Task: estimate the ωB97M-V//ωB97X-D3(BJ) result for gaseous Ti(NEtMe)4 (name: tetrakis(ethylmethylamido)titanium).
Answer: titanium 3d content of the orbital containing the added electron in the relaxed negative ion 91 % and r.m.s. radius of the attached electron's orbital in the geometry-optimised anion 1.2 Å

Task: estimate the ωB97M-V//ωB97X-D3(BJ) result for gaseous Ti(NHMe)(OMe)3 (name: trimethoxo(methylamido)titanium).
Answer: titanium 3d content of the orbital containing the added electron in the relaxed negative ion 83 %, oxygen 2p content of the orbital containing the added electron in the relaxed negative ion 5 %, weight of the relaxed anion's excess-electron orbital outside the span of the occupied free-atom shells 7 % and r.m.s. radius of the attached electron's orbital in the geometry-optimised anion 1.2 Å

Task: estimate the ωB97M-V//ωB97X-D3(BJ) result for gaseous Ti(NCO)(OMe)3 (name: (isocyanato)trimethoxotitanium).
Answer: titanium 3d content of the orbital containing the added electron in the relaxed negative ion 79 %, oxygen 2p content of the orbital containing the added electron in the relaxed negative ion 7 %, weight of the relaxed anion's excess-electron orbital outside the span of the occupied free-atom shells 8 % and r.m.s. radius of the attached electron's orbital in the geometry-optimised anion 1.3 Å

Q: What does ωB97M-V//ωB97X-D3(BJ) give for gaseous TiBr4 (name: titanium tetrabromide)?
A: The titanium 3d content of the orbital containing the added electron in the relaxed negative ion is 73 %, the bromine 4p content of the orbital containing the added electron in the relaxed negative ion is 20 %, the weight of the relaxed anion's excess-electron orbital outside the span of the occupied free-atom shells is 7 % and the r.m.s. radius of the attached electron's orbital in the geometry-optimised anion is 1.4 Å.

Q: What does ωB97M-V//ωB97X-D3(BJ) give for gaseous Ti(CF3)Cl3 (name: trichloro(trifluoromethyl)titanium)?
A: The titanium 3d content of the orbital containing the added electron in the relaxed negative ion is 78 %, the chlorine 3p content of the orbital containing the added electron in the relaxed negative ion is 14 %, the weight of the relaxed anion's excess-electron orbital outside the span of the occupied free-atom shells is 7 % and the r.m.s. radius of the attached electron's orbital in the geometry-optimised anion is 1.2 Å.